Calculated properties

Formula; System; Functional; Remark; Result
reaction [TiO(C2H5NO2)(H2O)4]²⁺ ⇌ [Ti(C2H5NO2)(OH)3(H2O)2]⁺ + H⁺ in aqueous solution; ligand, in any protonation state: glycinate; r²SCAN-D4/SMD//B3LYP-D4 with no outer waters and a literature proton hydration energy; "the same calculation in ωB97M-V/SMD missed its lab check; the method's mean absolute error on like measurements is 4.0 log units"; pKa at 25 °C -5.1
reduced-density amorphous InGaZnO4 (ρ = 5.53 g cm⁻³); "O atom (of a hydroxyl; neighbours Ga at 1.95 Å (which has 4 O), Zn at 2.07 Å (5 O), Zn at 2.36 Å (5 O); H at 0.968 Å; 0.97 Å from the defect) at interstitial H (charge +1; as a hydroxyl; nearest metals Ga at 2.3 Å, Zn at 2.6 Å, Zn at 2.9 Å, Zn at 3.6 Å and Zn at 3.6 Å), broadened by 1 eV, energy scale aligned to the experimental peak of ZnO"; r²SCAN with half a core hole; "not checked against measurements; a learned potential made the glass; includes a lasting rearrangement of the glass"; "peak cross-section of the O K-edge absorption (1st of 2 peaks) 1.60 Mb; peak cross-section of the O K-edge absorption (2nd of 2 peaks) 0.66 Mb"
OH-terminated amorphous Al2O3 (7.2 OH nm⁻²); "reaction O-H* + MoO2Cl2 → O-MoO2Cl* + HCl at a full inhibitor layer of 1,3-diisopropylimidazol-2-ylidene (bound by IiPr → IiPr*; 0.9 per nm²), 10 Pa gas pressure, 1.11 nm² cell"; transition-state theory on HSE06-D3(BJ)//r²SCAN+rVV10; "not checked against measurements; one patch of a glass that a learned potential made; the slab has a lower form; with estimated vibrations"; "log10 of the net rate per site in s⁻¹, ignoring competing reactions (250 °C) 4.2; log10 of the net rate per site in s⁻¹, ignoring competing reactions (400 °C) 4.2; log10 of the net rate per site in s⁻¹, ignoring competing reactions (550 °C) 4.1"
the aqueous cleavage of the Ge-O bond of Ge(OH)3-OH by H3PO4; 3 further explicit waters, etchant at 1 mol/L, associative path; r²SCAN-D4/SMD//B3LYP-D4; this method missed its lab check; "Gibbs energy barrier at 25 °C (largest rise from the reactants or any minimum reached first) 23.3 kJ/mol; log10 of the Eyring rate per bond in s⁻¹ (25 °C, 1 mol/L of etchant) 8.7"
an isolated pair of neutral Na and As atoms; lowest electronic state found, relative to the separate atoms; scalar-relativistic r²SCAN; not checked against measurements; "interaction energy (1.1 Å apart) 38.03 eV; interaction energy (1.2 Å apart) 25.65 eV; interaction energy (1.3 Å apart) 17.82 eV; interaction energy (1.4 Å apart) 12.66 eV; interaction energy (1.5 Å apart) 9.153 eV; interaction energy (1.6 Å apart) 6.668 eV"
Cl-terminated Si(111) (initially one Cl per surface Si) with 5.2 Cl atoms per nm² replaced by F; recoil ejection of F from the surface, primary knock-on atom F, 0.45 Å deeper than the outermost atom, 1 F–Si bond to the slab, directed along the normal toward vacuum, 1.15 nm² cell, 0 K; r²SCAN molecular dynamics; not checked against measurements; "outward kinetic energy left to the F once it has escaped (estimated after a recoil of 6.719 eV) 0.10 eV; outward kinetic energy left to the F once it has escaped (estimated after a recoil of 8.322 eV) 2.05 eV"
gaseous RuCl2(CO)4; name: tetracarbonyldichlororuthenium; ωB97X-D3(BJ); -; zero-point energy 1.013 eV
decomposition of surface-bound CH3N(CH)CH2CN(CH2)CH3 to surface-bound CH3N(CH)CH2CN(CH)CH3 and hydrogen adatom on Co(0001); -; RPBE//rev-vdW-DF2; the program warned about an electronic state; activation barrier from the adsorbed reactant 0.46 eV
capacitor at V = 0 (film: wurtzite Al0.67Sc0.33N (0001), both electrodes: TiN (111) with Ti termination); 8 cation planes thick, ordered alloy with zigzag chains of the rarer cation, at +2% biaxial strain, rock-salt TiN strained to fit the film, abrupt single-domain model, planes counted from the interface that the polarization points away from; r²SCAN+rVV10; not checked against measurements; "density of states at the Fermi level in cation plane 7 0.0069 per eV per cation; density of states at the Fermi level in cation plane 8 0.022 per eV per cation"
OH-terminated amorphous SiO2 (4.1 OH nm⁻²); "tricarbonyl(trimethylenemethane)ruthenium adsorbed on a full inhibitor layer of butanoic acid (bound by nPrCOOH + OH* → C4H7O2* + H2O; 3.4 per nm²), A = 1.45 nm² per cell"; transition-state theory on r²SCAN+rVV10; "not checked against measurements; one patch of a glass that a learned potential made; the slab has a lower form; with estimated vibrations"; "Arrhenius activation energy of molecular desorption (250 °C) 0.58 eV; log10 of the prefactor of molecular desorption in s⁻¹ (250 °C) 17.6; log10 of the rate constant of molecular desorption in s⁻¹ (150 °C) 10.6; log10 of the rate constant of molecular desorption in s⁻¹ (250 °C) 11.9; log10 of the rate constant of molecular desorption in s⁻¹ (350 °C) 12.8"
Mo(110), with half a layer of O in threefold hollows (2×1); "surface Mo atom (bonded to O and 10 Mo, and to N of the adsorbate; 1.0 Å below the adsorbate-free surface's top heavy atom) beside intact adsorbed SiMe2(NMe2)2, coverage 0.89 per nm²"; r²SCAN+rVV10; -; "bond length Mo-O 2.13 Å; shortest bond length Mo-Mo 2.55 Å; longest bond length Mo-Mo 3.29 Å; bond length Mo-N (to the adsorbate) 2.35 Å"
a-InGaZnO (In:Ga:Zn = 1:4:1); O atom (bonded to 2 Ga and 1 Zn at 1.84 to 2.02 Å), no defects, quench #1; r²SCAN; "such values missed their lab check; a learned potential made the glass"; "quadrupole coupling C_Q of ¹⁷O 4.79 MHz; field-gradient asymmetry η 0.69"